Task: estimate the TASK on r2SCAN+rVV10 geometries result for a short-circuited TiN(111)/Al0.67Sc0.33N(0001)/TiN(111) capacitor with a wurtzite film and Ti-terminated electrodes (8 cation planes thick, ordered alloy with zigzag chains of the rarer cation, rock-salt TiN strained to fit the film, single domain, with Si in place of all the outermost cations at its top interface, at the top electrode) (remark: the same calculation in r2SCAN+rVV10 missed its lab check; the electrode is strained by up to 5.6%; an interface reacted; carriers spilled into the film in r2SCAN+rVV10, so barriers and fields reflect a pinned band edge, not the interface; includes any change in the interface's bonding).
Answer: switching-induced shift of the electron injection barrier (P away from minus toward the electrode) -2.67 eV

Q: What does r2SCAN+rVV10 give for a short-circuited ZrN(111)/Zn0.67Mg0.33O(0001)/ZrN(111) capacitor with a wurtzite film and N-terminated electrodes (8 cation planes thick, ordered alloy with zigzag chains of the rarer cation, rock-salt ZrN strained to fit the film, abrupt single-domain model) (remark: this method missed its lab check; an electrode reconstructed; a band edge is near the Fermi level in r2SCAN+rVV10, so carriers may spill into the film; includes any change in the interface's bonding)?
A: The switching-induced shift of the electron injection barrier (P away from minus toward the electrode) is 0.63 eV and the eff. screening length is 0.035 Å.

Q: What does PBEsol with a finer k-mesh on r2SCAN+rVV10 geometries give for a short-circuited HfN(111)/ZnO(0001)/HfN(111) capacitor with a wurtzite film and N-terminated electrodes (8 cation planes thick, rock-salt HfN strained to fit the film, abrupt single-domain model) (remark: the same calculation in r2SCAN+rVV10 missed its lab check; an electrode reconstructed; sensitive to the k-mesh; carriers spilled into the film in r2SCAN+rVV10, so barriers and fields reflect a pinned band edge, not the interface; includes any change in the interface's bonding)?
A: The switching-induced shift of the electron injection barrier (P away from minus toward the electrode) is -1.23 eV.

Task: estimate the r2SCAN+rVV10 result for a ferroelectric o-phase (Pca21) Hf0.5Zr0.5O2 (001) layer between two grounded Ti-terminated TiN (111) contacts (8 cation planes thick, ordered alloy, rock-salt TiN strained to fit the film, abrupt single-domain model, polarization counted from cubic fluorite, with Al in place of the metal of the electrode's first plane at its top interface, at the top electrode) (remark: this method missed its lab check; electrons in the film probably pin an interface's barrier; includes any change in the interface's bonding).
Answer: switching-induced shift of the electron injection barrier (P away from minus toward the electrode) 0.54 eV

Task: estimate the r2SCAN+rVV10 result for an MFM capacitor at V = 0 (film: Pca21 Hf0.5Zr0.5O2 (111), both electrodes: Ru (0001)) (6 cation planes thick, ordered alloy, hcp Ru strained to fit the film, abrupt single-domain model, polarization counted from cubic fluorite, with V in place of all the outermost cations and 1/2 O added for each outermost cation at its top interface, at the top electrode) (remark: this method missed its lab check; sensitive to spin; includes any change in the interface's bonding).
Answer: switching-induced shift of the electron injection barrier (P away from minus toward the electrode) -0.58 eV and eff. screening length -0.069 Å

Q: What does PBEsol on r2SCAN+rVV10 geometries give for a short-circuited NiSi2(111)/Ga0.67Sc0.33N(0001)/NiSi2(111) capacitor with a wurtzite film and Si-terminated electrodes (8 cation planes thick, ordered alloy with zigzag chains of the rarer cation, fluorite-type NiSi2 strained to fit the film, abrupt single-domain model) (remark: the same calculation in r2SCAN+rVV10 missed its lab check; includes any change in the interface's bonding)?
A: The switching-induced shift of the electron injection barrier (P away from minus toward the electrode) is 0.08 eV.

Q: What does PBEsol with a finer k-mesh on r2SCAN+rVV10 geometries give for a ferroelectric o-phase (Pca21) ZrO2 (001) layer between two grounded N-terminated MoN (0001) contacts (8 cation planes thick, NiAs-type MoN strained to fit the film, abrupt single-domain model, polarization counted from cubic fluorite) (remark: the same calculation in r2SCAN+rVV10 missed its lab check; the electrode is strained by up to 7.6%; an electrode reconstructed; includes any change in the interface's bonding)?
A: The switching-induced shift of the electron injection barrier (P away from minus toward the electrode) is -1.64 eV.

Task: estimate the PBEsol on r2SCAN+rVV10 geometries result for an MFM capacitor at V = 0 (film: Pca21 Hf0.5Zr0.5O2 (001), both electrodes: Mo (110)) (8 cation planes thick, ordered alloy, bcc Mo strained to fit the film, abrupt single-domain model, polarization counted from cubic fluorite, with Ru in place of the metal of the electrode's first plane at its top interface, at the bottom electrode) (remark: the same calculation in r2SCAN+rVV10 missed its lab check; an electrode reconstructed; includes any change in the interface's bonding).
Answer: switching-induced shift of the electron injection barrier (P away from minus toward the electrode) 0.20 eV

Q: What does TASK on r2SCAN+rVV10 geometries give for a shorted capacitor of polar (Pca21) HfO2 (111) between Ru(0001) electrodes (6 cation planes thick, hcp Ru strained to fit the film, abrupt single-domain model, polarization counted from cubic fluorite, with 1/2 O removed and 1/2 N added for each outermost cation at its top interface, at the bottom electrode) (remark: the same calculation in r2SCAN+rVV10 missed its lab check; includes any change in the interface's bonding)?
A: The switching-induced shift of the electron injection barrier (P away from minus toward the electrode) is -0.32 eV.

Q: What does PBEsol on r2SCAN+rVV10 geometries give for a shorted MIM capacitor with a wurtzite Al0.86B0.14N(0001) dielectric and Al(111) electrodes (8 cation planes thick, ordered alloy with zigzag chains of the rarer cation, fcc Al strained to fit the film, abrupt single-domain model) (remark: the same calculation in r2SCAN+rVV10 missed its lab check; the electrode is strained by up to 5.2%; an electrode reconstructed; includes any change in the interface's bonding)?
A: The switching-induced shift of the electron injection barrier (P away from minus toward the electrode) is -0.03 eV.

Task: estimate the PBEsol with a finer k-mesh on r2SCAN+rVV10 geometries result for a short-circuited capacitor of tetragonal P4mm PbZr0.5Ti0.5O3(001) with Ir-terminated IrAl(001) electrodes (17 cation planes thick, ending in PbO, ordered alloy, CsCl-type IrAl strained to fit the film, abrupt single-domain model) (remark: the same calculation in r2SCAN+rVV10 missed its lab check; the electrode is strained by up to 5.7%; includes any change in the interface's bonding).
Answer: switching-induced shift of the electron injection barrier (P away from minus toward the electrode) -0.05 eV

Task: estimate the r2SCAN+rVV10 result for an MFM capacitor at V = 0 (film: Pca21 ZrO2 (111), both electrodes: Re (0001)) (6 cation planes thick, hcp Re strained to fit the film, abrupt single-domain model, polarization counted from cubic fluorite) (remark: this method missed its lab check; includes any change in the interface's bonding).
Answer: switching-induced shift of the electron injection barrier (P away from minus toward the electrode) 0.22 eV and eff. screening length 0.033 Å

Q: What does PBEsol on r2SCAN+rVV10 geometries give for an MFM capacitor at V = 0 (film: Pca21 Hf0.5Zr0.5O2 (001), both electrodes: W (110)) (8 cation planes thick, ordered alloy, bcc W strained to fit the film, abrupt single-domain model, polarization counted from cubic fluorite, with 1/2 O added for each outermost cation at its top interface, at the top electrode) (remark: the same calculation in r2SCAN+rVV10 missed its lab check; includes any change in the interface's bonding)?
A: The switching-induced shift of the electron injection barrier (P away from minus toward the electrode) is 0.13 eV.

Task: estimate the PBEsol on r2SCAN+rVV10 geometries result for a shorted capacitor of wurtzite Al0.67Sc0.33N (0001) between Mo(110) electrodes (8 cation planes thick, ordered alloy with zigzag chains of the rarer cation, bcc Mo strained to fit the film, abrupt single-domain model, with Pt in place of the metal of the electrode's first plane at its top interface, at the top electrode) (remark: the same calculation in r2SCAN+rVV10 missed its lab check; an electrode reconstructed; includes any change in the interface's bonding).
Answer: switching-induced shift of the electron injection barrier (P away from minus toward the electrode) 0.20 eV

Q: What does PBEsol with a finer k-mesh on r2SCAN+rVV10 geometries give for an MFM capacitor at V = 0 (film: Pca21 HfO2 (001), both electrodes: Mo (110)) (8 cation planes thick, bcc Mo strained to fit the film, abrupt single-domain model, polarization counted from cubic fluorite, with 1 O added for each outermost cation at its top interface, at the top electrode) (remark: the same calculation in r2SCAN+rVV10 missed its lab check; includes any change in the interface's bonding)?
A: The switching-induced shift of the electron injection barrier (P away from minus toward the electrode) is 0.35 eV.

Task: estimate the r2SCAN+rVV10 result for a shorted capacitor of wurtzite Al0.67Sc0.33N (0001) on Pt(111) and under Zr-ended ZrN(111) (8 cation planes thick, ordered alloy with zigzag chains of the rarer cation, fcc Pt and rock-salt ZrN strained to fit the film, abrupt single-domain model, at the bottom electrode) (remark: this method missed its lab check; includes any change in the interface's bonding).
Answer: switching-induced shift of the electron injection barrier (P away from minus toward the electrode) -0.58 eV and eff. screening length -0.024 Å